First-principles data

rev-vdW-DF2 with HSE06 band edges gives Sr replacing Ge in ordered Ge0.25Si0.75 (P-4m2) (chemically ordered alloy, elemental reservoirs (Δμi = 0 for all species)) (remark: not converged with the cell's size; not checked against measurements) an E_form (EF at midgap) of 2.75 eV and an equilibrium charge state for a mid-gap Fermi level of 0.00 e.
HSE06 gives C replacing Zn in zinc telluride (atoms exchanged with reservoirs of the pure elements) (remark: not checked against measurements) an E_form (EF at midgap) of 6.20 eV, an equilibrium charge state for a mid-gap Fermi level of 0.00 e, an E_form at the VBM (q = +2) of 5.25 eV, an E_form at the VBM (q = +1) of 5.57 eV, an E_form at the VBM (q = 0) of 6.20 eV and an E_form at the VBM (q = -2) of 9.62 eV.